Computed values

## Sr2AuN(11-20) slab (space group R3m, #160), 5.7 Å film
PET-OMat-S (machine-learned potential) results
surface energy: 0.63 J/m2

## MgSc3Au2(101) slab (space group P4/mmm, #123), 13.0 Å film
HSE results
remark: doubtful: it includes the strain energy of another functional's geometry
surface energy: 1.38 J/m2

## Au3Ag8(100) slab (space group C2/m, #12), 4.4 Å film
HISS results
remark: doubtful: it includes the strain energy of another functional's geometry
surface energy: 0.99 J/m2

## CdZnSSe(100) slab (space group Pmn21, #31), 8.1 Å film
r²SCAN+D4 results
surface energy: 0.48 J/m2

## Sr2CuGaO3S(100) slab (space group P4/nmm, #129), 5.8 Å film
MACE-MPA-0+D3(BJ) (machine-learned potential) results
surface energy: 1.12 J/m2

## V3P (space group I-4), (110) surface, 13.1 Å film
HSE results
remark: doubtful: it includes the strain energy of another functional's geometry
surface energy: 2.24 J/m2

## Mg5Bi (space group P-62m), (10-10) surface, 4.8 Å film
r²SCAN results
surface energy: 0.74 J/m2

## Pd3AsSe(001) slab (space group C2/m, #12), 12.8 Å film
PET-OMAD-S (machine-learned potential) results
surface energy: 0.47 J/m2